DFT results

Compound  Case  Method  Distance between the Cu-N neighbours that the load stretches most (at 0% strain) [Å]  Distance from the center of the largest void to the nearest nucleus at 0% strain [Å]
N interstitial at the Σ5 (310)[001] symmetric tilt GB in fcc Cu  N boundary coverage Γ = 1/(0.20 nm²), extension normal to the boundary at 0 K with the in-plane lattice clamped, bicrystal with 40 sites, least width 3.6 Å and 12 Å between adjacent boundaries, its length with clean boundaries defining zero strain  r2SCAN  2.08  2.1